Ge substituting for C in Nb2AlC MAX phase in P63/mmc (1 in 8) was studied in SOGGA11 (remark: doubtful: it includes the strain energy of another functional's geometry), where its substitution energy equals 4.4 eV. Sb substituting for P in a sheet of AgP2VS6 (1 in 4) was studied in PBEsol (remark: not the ground state), where its substitution energy equals 1.5 eV. Within SevenNet-0 (machine-learned potential), an antimony atom occupying a titanium lattice site (Sb_Ti) in TiTl3OF5 in #1 (site fraction 1/4) is found to have a substitution energy of 5.8 eV. A selenium atom occupying an oxygen lattice site (Se_O) (3-fold site) in RhLi2K2O4 in #12 (site fraction 1/16) was studied in r2SCAN, where its substitution energy equals 2.8 eV. Pb substituting for In (6-fold site) in NiIn3 in P42/mnm (1 in 24) was studied in r2SCAN+SOC (remark: doubtful: it includes the strain energy of another functional's geometry), where its substitution energy equals 0.7 eV. Within HSE06, a zirconium atom occupying a titanium lattice site (Zr_Ti) in InTi2S in #166 (site fraction 1/14) is found to have a substitution energy of -0.3 eV. Within r2SCAN+SOC, a potassium atom occupying a strontium lattice site (K_Sr) in AgPdSr2 in #123 (site fraction 1/16) (remark: doubtful: it includes the strain energy of another functional's geometry) is found to have a substitution energy of 1.0 eV. Within r2SCAN+rVV10, an arsenic atom occupying a selenium lattice site (As_Se) (site 1 of 3) in In4Se3S in #44 (site fraction 1/12) is found to have a substitution energy of 1.8 eV.